Calculated properties

Within PBEsol with the coupling to phonons, with spin-orbit coupling, D022 TaPt3 (I4/mmm) is found to have a Sommerfeld coefficient γ, with spin-orbit coupling of 4.45 mJ/(mol K²).

Os₃ReTiZr₂Hf (P4mm, tetragonal) was studied in PBEsol with the coupling to phonons, with spin-orbit coupling, where its Sommerfeld coefficient γ, with spin-orbit coupling equals 14.02 mJ/(mol K²).